Simulation summary

At the r²SCAN with HSE06 band edges level, a Br dopant on a Se site (Br_Se) in TlPt2Se3 (P-3m1, trigonal) (growth conditions giving the lowest defect formation energy) (remark: further charges may be stable) shows a formation energy for EF in the middle of the band gap of 1.29 eV.